First-principles data

Experiment gives PdS (P42/m) a formation enthalpy of -75 kJ/mol, or -0.389 eV/atom.
Q: What does DFT-r2SCAN give for tetragonal palladium sulfide in P42/mmc?
A: The enthalpy of formation is -0.5 eV per atom.

Experiment gives CdSe (F-43m) a band gap of 1.7 eV (sphalerite, 300 K, direct).
Q: What does DFT-HSE06 give for sphalerite-type cadmium selenide?
A: The calculated VBM–CBM gap is 1.6 eV.

Task: estimate the PET-OMAD-S (machine-learned potential) result for hexagonal BeHfSi in P63/mmc (remark: without LO-TO splitting).
Answer: top zone-centre optical mode 695 cm^-1

Task: estimate the DFT-r2SCAN result for MgGeAs2 in P3m1.
Answer: ρ 4.066 g/cm3, ⟨d_NN⟩ 2.443 angstrom, length of lattice vector a 4.125 angstrom and cell length c 6.839 angstrom

Task: estimate the PBE+SOC result for rock-salt niobium carbide.
Answer: average DOS within approximately ±0.4 eV of the Fermi level 0.361 states/eV per atom

When unstrained SiC (2H, P63mc) is measured, the band gap is 3.3 eV (298 K, indirect, approximate).
Q: What does DFT (LDA) give for wurtzite silicon carbide (under uniaxial strain of -1.2% in the [0001] direction)?
A: The calculated VBM–CBM gap is 2.3 eV.

Task: estimate the r²SCAN+rVV10 result for alpha-calcium fluoride (biaxially strained by -3% in the (001) plane, cell otherwise fixed).
Answer: conduction-band effective mass 0.57 m_0

Task: estimate the SevenNet-0 (machine-learned potential) result for trigonal Nb2B in P-3m1 (with the lattice vectors of Nb2C).
Answer: elastic modulus C11 273.8 GPa, elastic modulus C12 185.6 GPa, elastic modulus C13 170.1 GPa, elastic modulus C33 262.9 GPa and elastic modulus C44 -9.90 GPa

Q: What does DFT (LDA) give for trigonal Ti2TaC2N in P-3m1 (with the lattice vectors of Hf2TaC2N)?
A: The average DOS within approximately ±0.2 eV of the Fermi level is 0.390 states/eV per atom.

Q: What does AM05 give for tetragonal AlB2N2P in I-4m2?
A: The conduction-band effective mass is 0.33 m_0.

Task: estimate the DFT-PBEsol result for trigonal Nb2TiC3 in P-3m1 (with the lattice vectors of Hf2TiC3).
Answer: phonon-limited basal-plane resistivity at 300 K 29.01 μΩ cm, c-axis ρ_e-ph at 300 K 26.62 μΩ cm, EPC constant λ 0.762 and electronic mean free path ℓ at 300 K 3.551 nm

Q: What does DFT-PBEsol give for trigonal NbTa2C3 in P-3m1?
A: The V/N is 11 Å3/atom.